According to r2SCAN, RaCu9Al4 in No. 140 has a calculated energy gap of 0.00 eV.

At the HSE06 level, RbAu in No. 216 shows a calculated energy gap of 3.37 eV.

At the HSE06 level, SrPdO3 in No. 62 shows a calculated energy gap of 3.23 eV.

At the r2SCAN level, ordered Ta0.75Nb0.25N in No. 187 shows a calculated energy gap of 0.00 eV.

At the r2SCAN level, ScTaB3 in No. 63 (no spin) shows a calculated energy gap of 0.00 eV.

According to r²SCAN+rVV10, Ag3SF in C2/c has a calculated energy gap of 0.25 eV.

According to HSE06+D3, InPSe2S2 in P1 has a calculated energy gap of 2.83 eV.

At the r2SCAN level, NiMn3Mo2N6 in No. 164 shows a calculated energy gap of 0.00 eV.

According to G0W0 with spin-orbit coupling, PtSiS in No. 29 has a calculated energy gap of 1.84 eV.

At the r2SCAN level, BiCdZnO2(PO4) in Pnma shows a calculated energy gap of 3.22 eV.

According to r2SCAN, BaMn6Fe2Ga2As2 in No. 139 has a calculated energy gap of 0.00 eV.

At the r2SCAN level, Sc3WN5 in R-3 shows a calculated energy gap of 1.41 eV.